Crystal & Space group & Case & Method & Density of states within about 0.4 eV of the Fermi energy [states/eV per atom] \\
\hline
HfTaTe$_4$ & - & Sc$_{\mathrm{Hf}}$ in a sheet, 25% Sc-doped & DFT-PBE & 0.431 \\
CoNiSi$_4$ & P4/mmm, no. 123 & Ag$_{\mathrm{Ni}}$, 1 of 4 replaced & RPBE & 0.201 \\
LiInTaNbN$_4$ & F222, no. 22 & - & DFT-r2SCAN & 0.277 \\
Sn$_3$Si$_5$ & R3, no. 146 & - & DFT-r2SCAN & 0.201 \\